Computed values

Formula & System & Functional & Remark & Result \\
\hline
amorphous SiO2 with 4.1 OH/nm² & reaction O-H* + Ru(C6H6)(chd) → O-Ru(C6H6)(chd·H)* (Ru(C6H6)(chd) = (benzene)(1,3-cyclohexadiene)ruthenium) at a full inhibitor layer of acetic acid (bound by AcOH + OH* → C2H3O2* + H2O; 3.4 per nm²), less one molecule per cell,, surface cell area 1.45 nm², p = 10 Pa & transition-state theory on HSE06-D3(BJ)//r2SCAN+rVV10 & not checked against measurements; a spectator ligand has slipped on or left its metal; an unconfirmed saddle; one patch of a glass that a learned potential made; the slab has a lower form; with estimated vibrations & Arrhenius activation energy of the reaction from the adsorbed state at 250 °C 1.69 eV; log10 k_fwd (k_fwd in s⁻¹, adsorbed reactant) at 250 °C -3.8; log10 of the backward rate constant (s⁻¹) at 250 °C 9.0; lg(rf / s⁻¹) per site, reverse reaction excluded, T = 250 °C -10.9 \\
amorphous HfO2 with 6.7 OH/nm² & reaction O-H* + WF6 → O-WF5* + HF, surface cell area 1.19 nm², p = 10 Pa & transition-state theory on optB88-vdW//r2SCAN+rVV10 & r2SCAN+rVV10 missed its lab check on sticking probabilities; a higher saddle may lie on the way; a lower path may exist; includes a rearrangement of the surface; one patch of a glass that a learned potential made & Arrhenius activation energy of the reaction from the adsorbed state at 250 °C 0.99 eV; log10 k_fwd (k_fwd in s⁻¹, adsorbed reactant) at 250 °C 3.3 \\
amorphous Si3N4, surface groups: 4.3 NH2/nm² + 4.3 NH/nm² & reaction N-H* + SiMe2(nOct)(NMe2) → N-SiMe2(nOct)* + HNMe2 (SiMe2(nOct)(NMe2) = (dimethylamino)dimethyl(octyl)silane), surface cell area 2.33 nm², p = 10 Pa & transition-state theory on ωB97M-V//r2SCAN+rVV10 & r2SCAN+rVV10 missed its lab check on sticking probabilities; its edge-sharing tetrahedra may be unusually reactive; one patch of a glass that a learned potential made; the slab has a lower form & Arrhenius activation energy of the reaction from the adsorbed state at 250 °C 1.56 eV; log10 k_fwd (k_fwd in s⁻¹, adsorbed reactant) at 250 °C -3.8; log10 of the backward rate constant (s⁻¹) at 250 °C -6.3; log10 of the probability of reaction per gas-surface collision at 250 °C -13.2 \\
W(110) (clean surface) & reaction [C2H3O2]* + MoO2Cl2 → Cl* + [C2H3O2]MoO2Cl* at a full inhibitor layer of acetic acid (bound by AcOH → C2H3O2* + ½ H2; 7.4 per nm²), less one molecule per cell,, surface cell area 1.48 nm², p = 10 Pa & transition-state theory on optB88-vdW//r2SCAN+rVV10 & not checked against measurements; from a constrained structure, not a true saddle; with estimated vibrations & Arrhenius activation energy of the reaction from the adsorbed state at 400 °C 1.30 eV; log10 k_fwd (k_fwd in s⁻¹, adsorbed reactant) at 400 °C 3.5; log10 of the backward rate constant (s⁻¹) at 400 °C 10.7; lg(rf / s⁻¹) per site, reverse reaction excluded, T = 400 °C -2.4 \\